compound & symmetry & method & result \\
\hline
Pt2InBi & P-6m2 & DFT (r2SCAN) & average Bader volume of Pt 22.8 Å3; average Bader volume of In 18.1 Å3; average Bader volume of Bi 22.5 Å3 \\
NiMn3Cr2(PO4)6 & P1 & r²SCAN+U & average Bader volume of Ni 8.7 Å3; average Bader volume of Mn 7.3 Å3; average Bader volume of Cr 8.8 Å3; average Bader volume of P 2.8 Å3; average Bader volume of O 14.5 Å3 \\